First-principles data

compound, space group, case, functional, energy relative to the Pmm2 structure [meV/atom]
orthorhombic O6 Pb2 Ti1 Zr1, #25, started as Pm, MACE-MPA-0 (machine-learned potential), 0.00